Computed values

formula; space group; case; theory; result
Co1.5Ni0.5MnSn; Fm-3m; random alloy; r²SCAN; "site-averaged size of the atomic-sphere spin moment on cobalt 1.28 Bohr magnetons; site-averaged size of the atomic-sphere spin moment on nickel 0.53 Bohr magnetons; site-averaged size of the atomic-sphere spin moment on manganese 3.56 Bohr magnetons"
PdGeSeS2; C2/m; Pd on Ge's site; r2SCAN+rVV10 with HSE06 band edges; PL FWHM (300 K, electron capture, initial charge 0) 0.25 eV
(111) cuprite-type Ag₂O surface; -; top layer O, then 4 Ag, from the bulk band edges; HSE; conduction band minimum below the vacuum level 4.53 eV
In4AsP3; P-43m; O on P's site, in the growth that favours it most; r2SCAN+rVV10 with HSE06 band edges; defect formation enthalpy with the Fermi energy at midgap 1.50 eV